| compound | space group | system | method | calculated energy band gap [eV] | experiment |
|---|---|---|---|---|---|
| Ga2ScInO6 | R3 | -1% biaxial strain in the (0001) plane | PBEsol | 2.93 | - |
| CsLaNb2O7 | P4/mmm | +2% uniaxial strain along [100], other dimensions held | HSE06@PBE | 3.45 | - |
| Al1 B5 N3 P3 | No. 156 | - | r²SCAN | 0.00 | - |
| Ba1 Hf1 O6 Pb1 Zr1 | No. 82 | - | LDA | 3.28 | - |
| W2Mo2S5Se3 | Pm | -2.4% uniaxial strain along [100] | PBE+D3(BJ) | 0.81 | - |
| ordered TiSi₀.₇₅Ge₀.₂₅ | No. 10 | -1.5% uniaxial strain along [100] | LDA | 0.00 | - |
| ordered Zr₀.₅Hf₀.₅O₂ | No. 26 | on the lattice of ZrTiO4 | PBE+rVV10L | 4.65 | - |
| B1 N1 | No. 42 | +2.4% biaxial strain in the (010) plane, other dimensions held | HSE06@PBE | 4.51 | unstrained B1 N1 (hexagonal, P63/mmc): band gap 6.4 eV (approximate) |